Calculated properties

monoclinic In₄GeO₈ (#12)
functional: r²SCAN
mean electron mass: 0.23 m_e

Bi5SbS9, sheet
functional: HSE06@PBE
theoretical band gap: 1.47 eV

NiCuAl5 (R3m)
functional: PET-OMat-S (machine-learned potential)
shear modulus (Hill average): 28.92 GPa
Young's modulus (Hill average): 79.04 GPa
elastic constant C11: 139.1 GPa
elastic constant C12: 77.20 GPa
elastic constant C13: 75.79 GPa
elastic constant C33: 155.5 GPa

δ3-molybdenum mononitride, -2% (0001) biaxial strain
functional: PBE
density of states within about 0.4 eV of the Fermi level: 0.430 states/eV per atom
energy relative to the unstrained cell: 16.56 meV/atom
mean in-plane stress, positive in tension: -12.88 GPa

high quartz (silica), uniaxial [0001] strain of +3%
functional: HSE06@PBE
theoretical band gap: 7.44 eV
observed: unstrained SiO2 (phase not stated): band gap = 9.0 eV (300 K)

trigonal Ni₃SSe₂ (#156)
functional: SevenNet-l3i5 (machine-learned potential)
elastic constant C44: 10.08 GPa

rhombohedral Al₄InN₅ (#166)
functional: PBEsol
remark: doubtful
hole mass (harmonic mean over directions): 0.640 m_e

ruthenium (Ru), -1.5% (10-10) biaxial strain
functional: PBE
density of states within about 0.2 eV of the Fermi level: 0.786 states/eV per atom
mean Fermi velocity: 6.854 10⁵ m/s
energy relative to the unstrained cell: 13.58 meV/atom
mean in-plane stress, positive in tension: -10.49 GPa

hexagonal Mo₃InSe₃ (#176), -1% (0001) biaxial strain
functional: PBEsol
lattice constant a: 8.657 Å
lattice constant c: 4.489 Å
density: 7.290 g/cm³
mean distance to the nearest neighbour: 2.683 Å
shortest distance from Mo to its first shell of neighbours: 2.584 Å
longest distance from Mo to its first shell of neighbours: 2.715 Å
observed: unstrained Mo3InSe3 (P63/m): a = 8.851 Å

tetragonal Hf₂Ti₂CrN₅ (#107)
functional: PBEsol
volume: 10.1 Å³/atom

LaAl3C3 (P63/mmc), at 9 GPa
functional: rev-vdW-DF2
density of states within about 0.4 eV of the Fermi level: 0.196 states/eV per atom

tetragonal Fe₆CoPt (#123), +1% (001) biaxial strain
functional: PBEsol
lattice constant a: 4.083 Å
lattice constant c: 5.688 Å
density: 10.32 g/cm³
mean distance to the nearest neighbour: 2.467 Å
shortest distance from Co to its first shell of neighbours: 2.446 Å
longest distance from Co to its first shell of neighbours: 2.446 Å